Computed values

Compound & Symmetry & Theory & Surface energy [J/m2] \\
\hline
La₅As₄H(310) surface & I4/m & r2SCAN meta-GGA & 0.63 \\